Computed values

1. Sc3As2S (space group P-3m1): SevenNet-l3i5 (machine-learned potential) energy of formation -1.55 eV per atom
2. Ba4CuO6Zn (space group C2/m): optB86b-vdW (remark: doubtful: it includes the strain energy of another functional's geometry) energy of formation -2.28 eV per atom